First-principles data

Task: estimate the r²SCAN (Freysoldt) result for 10^19.5 cm⁻³ Si in AlGaN with 30% Al, grown at 1300 °C and Δμ(N) = −1 eV.
Answer: log10 electron carrier concentration (cm^-3) 19.50, log10([V$_{cation}$]_total/cm⁻³), bound vacancies included 15.46 and donor chemical potential relative to saturation 0.0654 eV

Task: estimate the HSE (32% exact exchange) defect energies with charge neutrality result for 10^19.5 cm⁻³ Si in AlGaN with 80% Al, grown at 900 °C and Δμ(N) = −0.75 eV.
Answer: log10 electron carrier concentration (cm^-3) 15.33 and donor chemical potential relative to saturation 0.509 eV